crystal & symmetry & theory & result \\
\hline
4H-SiC with aluminum doping of 10^18.4 cm⁻³ for a growth temperature of 2150 °C and an anion share of 1 & - & r2SCAN & log10 of the holes per cm³ 17.75; log10 of the compensating charge per cm³ 13.57; supersaturation -1.74 eV \\
BaNiF6 & R-3m & r2SCAN+U & volume 13 Å³/atom \\